DFT results

At the r2SCAN level, Pd8Pt2Te in C2/m, #12 shows a reflectance at 450 nm of 64 %, a reflectance at 550 nm of 69 %, a reflectance at 633 nm of 70 % and a reflectance at 650 nm of 70 %. According to r2SCAN, Ag4Ba2SnZn3 in P-4m2, #115 has a reflectance at 450 nm of 70 %, a reflectance at 550 nm of 73 %, a reflectance at 633 nm of 71 % and a reflectance at 650 nm of 73 %.